First-principles data

At the r²SCAN+U+rVV10 level, the (20-1) surface of Zr4VO8 (C2) shows a surface energy γ of 0.7 J m⁻².

At the r²SCAN level, the TiIrGe(101) surface (#62) shows a surface energy γ of 1.9 J m⁻².